Calculated properties

Compound	Case	Method	Remark	Penetration barrier through the adlayer, relative to the gas-phase molecule [eV]
Ta(CH₃)₃Cl₂ adsorbed on the Si-terminated (101̄2) face of TaSi₂ after preadsorption of 3.9 N(CH₃)₂ species per nm²	simulation cell of 1.53 nm² in the surface plane	rev-vdW-DF2	a rough estimate, and no saddle; the path's top lies elsewhere	2.21
SiH₃CH₃ adsorbed on a silicon-terminated NbSi₂(101̄2) slab precovered with 9.1 chlorine atoms per nm²	simulation cell of 1.53 nm² in the surface plane	r2SCAN+rVV10//rev-vdW-DF2	the layer has a lower arrangement that the search missed; the search may have missed a lower arrangement of the layer; may include a further rebuilding of the surface; a rough estimate, and no saddle	0.91